Computed values

NbTaO5 (Pm), neutral oxygen vacancy (V_{O}) (next to 1 Nb and 2 Ta), calculated in a cell of 28 atoms
functional: DFT (r2SCAN)
calculated maximum gap around the Fermi energy: 1.902 eV
calculated gap between the highest occupied and lowest unoccupied levels: 0.304 eV

Ba4KSb3O (Fmmm), lanthanum substitutional on barium (La_{Ba}), 1 out of 16
functional: r²SCAN+D3(BJ)
calculated maximum gap around the Fermi energy: 0.852 eV
calculated gap between the highest occupied and lowest unoccupied levels: 0.000 eV

Cd3Mg3S5Se (P3m1)
functional: PBE+D4
calculated maximum gap around the Fermi energy: 1.585 eV
calculated gap between the highest occupied and lowest unoccupied levels: 1.585 eV

MnK2S2 (Ibam), arsenic substitutional on sulfur (As_{S}), with 12.5% arsenic
functional: hybrid DFT (HSE06)
remark: not the ground state
calculated maximum gap around the Fermi energy: 1.403 eV
calculated gap between the highest occupied and lowest unoccupied levels: 0.903 eV
total magnetic moment per cell: 19 μ_B
maximum site-projected spin moment: 4.287 μ_B

ordered Sn0.2Si0.8C (R3m), neutral tin on the silicon site (Sn_{Si}) (site 3 of 4), calculated in a cell of 30 atoms
functional: DFT-PBE
calculated maximum gap around the Fermi energy: 1.058 eV
calculated gap between the highest occupied and lowest unoccupied levels: 1.058 eV

ordered In0.5Ga0.5Se, sheet
functional: HSE06@PBE
calculated maximum gap around the Fermi energy: 2.273 eV
calculated gap between the highest occupied and lowest unoccupied levels: 2.273 eV

2H-LiNbS2 (P63/mmc)
functional: DFT (LDA)
calculated maximum gap around the Fermi energy: 0.643 eV
calculated gap between the highest occupied and lowest unoccupied levels: 0.643 eV

AlBAs2 (R3m)
functional: MS2
calculated maximum gap around the Fermi energy: 0.729 eV
calculated gap between the highest occupied and lowest unoccupied levels: 0.729 eV

silver bifluoride (AgHF2) (R-3m), neutral fluorine interstitial (F_{i}), calculated in a cell of 52 atoms
functional: PBE0
remark: doubtful: the k-mesh, or the interpolation on it, may be too coarse
calculated maximum gap around the Fermi energy: 3.319 eV
calculated gap between the highest occupied and lowest unoccupied levels: 1.039 eV

BP (P3m1), C substituting for P (site 1 of 2), 1 in 18
functional: hybrid DFT (HSE06)
calculated maximum gap around the Fermi energy: 0.895 eV
calculated gap between the highest occupied and lowest unoccupied levels: 0.000 eV
expt.: undoped BP (adamantine, F-43m): band gap 2.0 eV (300 K)

InScYN3 (I4mm)
functional: HSEsol
calculated maximum gap around the Fermi energy: 1.641 eV
calculated gap between the highest occupied and lowest unoccupied levels: 1.641 eV

ZnS (R3m)
functional: DFT-PBE
calculated maximum gap around the Fermi energy: 2.567 eV
calculated gap between the highest occupied and lowest unoccupied levels: 2.567 eV
expt.: ZnS (sphalerite, F-43m): band gap 3.6 eV (at Γ)

magnesium metasilicate (MgSiO3) (P-1)
functional: vdW-DF-C09
calculated maximum gap around the Fermi energy: 4.350 eV
calculated gap between the highest occupied and lowest unoccupied levels: 4.350 eV
expt.: MgSiO3 (enstatite, Pbca): band gap 8.8 eV (300 K, normal-incidence specular reflectance)

SnMgGeO5 (Amm2)
functional: hybrid DFT (HSE06)
calculated maximum gap around the Fermi energy: 3.680 eV
calculated gap between the highest occupied and lowest unoccupied levels: 3.680 eV

In4SeS3 (Pm)
functional: DFT-PBEsol
remark: doubtful: the k-points may have missed a band edge, or a crossing of bands
calculated maximum gap around the Fermi energy: 0.831 eV
calculated gap between the highest occupied and lowest unoccupied levels: 0.831 eV

ordered Ge0.375Si0.625 (R3m)
functional: DFT-PBE
calculated maximum gap around the Fermi energy: 0.507 eV
calculated gap between the highest occupied and lowest unoccupied levels: 0.507 eV

germanium disulfide (GeS2), indium substitutional on germanium (In_{Ge}) in a sheet, with 25% indium
functional: DFT-PBE
calculated maximum gap around the Fermi energy: 1.270 eV
calculated gap between the highest occupied and lowest unoccupied levels: 0.000 eV

GeSiO4 (P-421m)
functional: HSE06@PBE
calculated maximum gap around the Fermi energy: 4.951 eV
calculated gap between the highest occupied and lowest unoccupied levels: 4.951 eV

Si6GeC5 (P31m), bismuth substitutional on silicon (Bi_{Si}) (site 2 of 3), with 5.56% bismuth
functional: SCAN
calculated maximum gap around the Fermi energy: 0.593 eV
calculated gap between the highest occupied and lowest unoccupied levels: 0.000 eV

InGaP2 (P3m1), neutral In vacancy, 36-atom cell
functional: hybrid DFT (HSE06)
remark: doubtful
calculated maximum gap around the Fermi energy: 0.830 eV
total magnetic moment per cell: 1 μ_B
maximum site-projected spin moment: 0.130 μ_B
expt.: undoped Ga0.5In0.5P (alloy, F-43m): band gap 1.9 eV (298 K, direct, random alloy (disordered Ga/In))

Sc2AlN3 (Immm), under -1.5% of biaxial strain in the (001) plane ({110} on the underlying cubic axes)
functional: optB88-vdW
calculated maximum gap around the Fermi energy: 0.410 eV
calculated gap between the highest occupied and lowest unoccupied levels: 0.410 eV

ordered Ge1.5Si1.5N4 (P-6), neutral germanium interstitial (Ge_{i}), calculated in a cell of 28 atoms
functional: HSE06@PBE
calculated maximum gap around the Fermi energy: 3.235 eV
calculated gap between the highest occupied and lowest unoccupied levels: 0.480 eV

Ge5Si (Cm), boron substitutional on germanium (B_{Ge}) (next to 2 Ge and 2 Si), (001)-oriented, in-plane biaxial strain of +1%, 1 of 25 sites doped
functional: GFN1-xTB (tight binding)
calculated maximum gap around the Fermi energy: 0.214 eV
calculated gap between the highest occupied and lowest unoccupied levels: 0.000 eV

SnSi5C6 (P3m1), neutral Si vacancy (site 5 of 5), 36-atom cell
functional: PBE0
remark: doubtful: the moment doesn't fit the electron count, so bands are partly filled on this k-mesh
calculated maximum gap around the Fermi energy: 0.674 eV
calculated gap between the highest occupied and lowest unoccupied levels: 0.000 eV
total magnetic moment per cell: 1.111 μ_B
maximum site-projected spin moment: 0.380 μ_B